DFT results

a-In-Ga-O (cation ratio In:Ga = 1:5), O atom (bonded to 1 In and 2 Ga; 2.92 Å from the defect) at interstitial H (charge -1; as H on metal; nearest metals Ga at 1.5 Å, Ga at 3.0 Å, Ga at 3.0 Å, Ga at 3.2 Å and Ga at 3.3 Å); r2SCAN meta-GGA (remark: such values missed their lab check; a learned potential made the glass; usually not the lowest form at this charge); nuclear quadrupole coupling constant C_Q of ¹⁷O 4.55 MHz; electric-field-gradient (EFG) asymmetry η 0.29
amorphous Ga-Zn oxide (Ga:Zn = 1:1), O atom (bonded to 2 Ga and 2 Zn at 1.88 to 2.11 Å), defect-free, quenched sample 4; HSE06 on r2SCAN geometries (remark: such values missed their lab check; a learned potential made the glass); nuclear quadrupole coupling constant C_Q of ¹⁷O 2.89 MHz
amorphous In-Ga-Zn oxide (In:Ga:Zn = 2:3:1), O atom (bonded to 1 In and 2 Ga; 2.72 Å from the defect) at an O vacancy holding two H (charge 0; as two H on metals; the missing O was bonded to 2 In and 2 Ga; nearest metals Ga at 2.2 Å, In at 2.3 Å, In at 2.4 Å, Ga at 2.5 Å and In at 3.4 Å); LAK on r2SCAN geometries (remark: such values missed their lab check; a learned potential made the glass); nuclear quadrupole coupling constant C_Q of ¹⁷O -4.42 MHz
a-Ga-Zn-O (cation ratio Ga:Zn = 5:1), O atom (bonded to 4 Ga at 1.87 to 2.11 Å), defect-free, quenched sample 5; r2SCAN meta-GGA (remark: such values missed their lab check; a learned potential made the glass); nuclear quadrupole coupling constant C_Q of ¹⁷O 2.66 MHz; electric-field-gradient (EFG) asymmetry η 0.40
amorphous In-Ga-Zn oxide (In:Ga:Zn = 3:2:1), O atom (bonded to 2 In and 2 Ga; to 2 In and 1 Ga without the defect; 3.30 Å from the defect) at interstitial H (charge +1; as a hydroxyl; nearest metals Zn at 2.3 Å, Ga at 2.4 Å, In at 2.6 Å, Ga at 3.0 Å and In at 3.0 Å); r2SCAN meta-GGA (remark: such values missed their lab check; a learned potential made the glass); nuclear quadrupole coupling constant C_Q of ¹⁷O -1.97 MHz; electric-field-gradient (EFG) asymmetry η 0.16
a-In-Ga-O (cation ratio In:Ga = 1:2), O atom (bonded to 3 Ga; 3.88 Å from the defect) at an O vacancy holding one H (charge -1; as H on metal; the missing O was bonded to 1 In and 3 Ga; nearest metals Ga at 1.4 Å, Ga at 2.0 Å, Ga at 2.3 Å, In at 3.1 Å and Ga at 3.3 Å); r2SCAN meta-GGA (remark: such values missed their lab check; a learned potential made the glass; metals trap two of the electrons, and in HSE06 such forms are almost never as stable as charge +1); nuclear quadrupole coupling constant C_Q of ¹⁷O -3.30 MHz; electric-field-gradient (EFG) asymmetry η 0.64
amorphous 1:1:2 indium-gallium-zinc oxide, O atom (bonded to 1 In, 1 Ga and 1 Zn; to 2 In, 1 Ga and 1 Zn without the defect; 2.63 Å from the defect) at an O vacancy with one H 3.1 Å away (charge -1; as H on metal; the missing O was bonded to 1 In, 1 Ga and 2 Zn; the metals nearest to the vacant site are In at 1.7 Å, In at 2.1 Å, Zn at 2.2 Å, Ga at 2.7 Å and Zn at 3.2 Å); r2SCAN meta-GGA (remark: such values missed their lab check; a learned potential made the glass; metals trap two of the electrons, and in HSE06 such forms are almost never as stable as charge +1; includes a lasting rearrangement of the glass; the sign means little, as η is near 1); nuclear quadrupole coupling constant C_Q of ¹⁷O 3.44 MHz; electric-field-gradient (EFG) asymmetry η 0.91
amorphous Ga2O3, O atom (bonded to 3 Ga at 1.83 to 1.98 Å) (the lower in coupling of 2 such), defect-free, quenched sample 8; r2SCAN meta-GGA (remark: such values missed their lab check; a learned potential made the glass); nuclear quadrupole coupling constant C_Q of ¹⁷O 4.29 MHz; electric-field-gradient (EFG) asymmetry η 0.59
amorphous In-Ga-Zn oxide (In:Ga:Zn = 2:1:3), O atom (bonded to 2 In and 1 Zn; 2.64 Å from the defect) at interstitial H (charge -1; as a hydroxyl; nearest metals Ga at 2.3 Å, Zn at 2.6 Å, Ga at 2.6 Å, In at 2.8 Å and In at 2.8 Å); LAK on r2SCAN geometries (remark: such values missed their lab check; a learned potential made the glass; metals trap two of the electrons, and in HSE06 such forms are almost never as stable as charge +1; includes a lasting rearrangement of the glass); nuclear quadrupole coupling constant C_Q of ¹⁷O 5.85 MHz
low-density a-InGaZnO4 (ρ = 5.24 g/cm³), O atom (bonded to 1 In and 2 Ga; 2.80 Å from the defect) at an O vacancy holding two H (charge 0; as two H on metals; the missing O was bonded to 1 In, 1 Ga and 1 Zn; nearest metals Ga at 1.7 Å, Zn at 2.0 Å, In at 2.6 Å, Zn at 3.0 Å and In at 3.6 Å); HSE06 on r2SCAN geometries (remark: such values missed their lab check; a learned potential made the glass; includes a lasting rearrangement of the glass); nuclear quadrupole coupling constant C_Q of ¹⁷O 5.69 MHz
a-Ga-Zn-O (cation ratio Ga:Zn = 1:2), O atom (bonded to 1 Ga and 3 Zn at 1.86 to 2.04 Å), defect-free, quenched sample 4; r2SCAN meta-GGA (remark: such values missed their lab check; a learned potential made the glass); nuclear quadrupole coupling constant C_Q of ¹⁷O 2.48 MHz; electric-field-gradient (EFG) asymmetry η 0.62
a-In-Zn-O (cation ratio In:Zn = 5:1), O atom (bonded to 4 In; 2.99 Å from the defect) at an O vacancy holding two H (charge 0; as two H on metals; the missing O was bonded to 3 In; nearest metals In at 2.0 Å, In at 2.3 Å, In at 2.5 Å, Zn at 2.9 Å and In at 3.4 Å); r2SCAN meta-GGA (remark: such values missed their lab check; a learned potential made the glass); nuclear quadrupole coupling constant C_Q of ¹⁷O 1.79 MHz; electric-field-gradient (EFG) asymmetry η 0.31